* CaPtBi (space group P63mc): r²SCAN absorption cross section per unit volume of a small sphere in water from 400 to 700 nm 14 μm²/μm³, absorption cross section per unit volume of a small sphere in water from 700 to 1350 nm 6.9 μm²/μm³
* LiCu2Se2 (space group P-3m1): r²SCAN absorption cross section per unit volume of a small sphere in water from 400 to 700 nm 6.4 μm²/μm³, absorption cross section per unit volume of a small sphere in water from 700 to 1350 nm 27 μm²/μm³
* YFePd6 (space group P4/mmm): r²SCAN absorption cross section per unit volume of a small sphere in water from 400 to 700 nm 11 μm²/μm³, absorption cross section per unit volume of a small sphere in water from 700 to 1350 nm 4.8 μm²/μm³
* PdInBi3 (space group C2/m): r2SCAN+rVV10 absorption cross section per unit volume of a small sphere in water from 400 to 700 nm 11 μm²/μm³, absorption cross section per unit volume of a small sphere in water from 700 to 1350 nm 3.0 μm²/μm³